DFT results

## the reaction MoCp(CO)2* → Mo(CO)2* + (Cp)* on Mo(110) precovered with 11.4 O per nm², 1.75 nm² cell
optB88-vdW//rev-vdW-DF2 results
remark: the same calculation in rev-vdW-DF2 missed its lab check on clean surfaces' barriers; the layer has a lower arrangement that the search missed; the barrier may be far too high, as the path may not begin at the reactant's lowest pose
activation barrier from the adsorbed reactant: 3.70 eV

## the reaction CH2NH* → CHNH* + H* on Al/Rh-terminated RhAl(110)
rev-vdW-DF2 results
remark: this method missed its lab check
activation barrier from the adsorbed reactant: 0.31 eV
energy of the transition state relative to the gas-phase reactant: -1.07 eV

## SiH2Cl* → SiH2* + Cl* on Ni(111)
r2SCAN+rVV10//rev-vdW-DF2 results
remark: the same calculation in rev-vdW-DF2 missed its lab check
activation barrier from the adsorbed reactant: 0.24 eV

## reaction Ru(tmm)(CO)3* → Ru(tmm)(CO)2* + CO* on Ru(10-11), tmm: trimethylenemethane
r2SCAN+rVV10//rev-vdW-DF2 results
remark: the same calculation in rev-vdW-DF2 missed its lab check; the saddle is mainly another motion than the bond's breaking
activation barrier from the adsorbed reactant: 0.20 eV
energy of the transition state relative to the gas-phase reactant: -4.77 eV

## CHC(O)CH2O* → CH2C(CH)O* + O* on Cu(111)
rev-vdW-DF2 results
remark: this method missed its lab check
activation barrier from the adsorbed reactant: 1.08 eV

## the reaction CH3CH2CH2* → CH3CHCH2* + H* on Al/Ni-terminated NiAl(110)
optB88-vdW//rev-vdW-DF2 results
remark: the same calculation in rev-vdW-DF2 missed its lab check
activation barrier from the adsorbed reactant: 0.73 eV

## elementary step cyclo[C(CH2CH3)(SiI2)CHCHCHCH]* ⟶ cyclo[C(CH2CH3)(SiI)CHCHCHCH]* + I* on the Ru/Si-terminated (110) facet of RuSi in the CsCl structure
optB88-vdW//rev-vdW-DF2 results
remark: the same calculation in rev-vdW-DF2 missed its lab check
activation barrier from the adsorbed reactant: 0.37 eV

## *SiF3N(CH3)2 → *SiF2N(CH3)2 + *F on C54-TiSi2(111) (Si-terminated)
RPBE//rev-vdW-DF2 results
remark: the saddle is mainly another motion than the bond's breaking; the reactant is unbound in this method, so this means little
activation barrier from the adsorbed reactant: 1.09 eV

## transformation of surface-bound Ta(NH)Cl2 into surface-bound Ta(HCl)NCl on the nitrogen-terminated (10-11) face of epsilon-TaN
RPBE//rev-vdW-DF2 results
remark: only an estimate, as no saddle converged; further bonds break past the saddle; the top lies below the separated reactants or products
activation barrier from the adsorbed reactant: 2.29 eV

## CH3C(O)O* → CH2C(O)O* + H* on Ir(111) precovered with 9.7 O/nm², in-plane cell area 1.03 nm²
rev-vdW-DF2 results
remark: this method missed its lab check on clean surfaces' barriers; the layer rearranges into a higher form than its reference, and a lower one may exist; the barrier may be too high, as the path starts above the reactants' lowest state; the search may have missed a lower arrangement of the layer
activation barrier from the adsorbed reactant: 1.96 eV
reverse activation barrier from the separately adsorbed products: 0.69 eV

## fragmentation of adsorbed Nb(CH3)Cl into NbCl and CH3 adspecies on Si-terminated NbSi2(10-12)
rev-vdW-DF2 results
remark: this method missed its lab check
activation barrier from the adsorbed reactant: 0.57 eV

## cyclo[C(CH3)CH2CH2CH2CH]_ads → cyclo[C(CH3)CH2CH2CHCH]_ads + H_ads at the Al/Sc-terminated Al3Sc(111) surface
optB88-vdW//rev-vdW-DF2 results
remark: the same calculation in rev-vdW-DF2 missed its lab check
activation barrier from the adsorbed reactant: 0.73 eV
energy of the transition state relative to the gas-phase reactant: -0.01 eV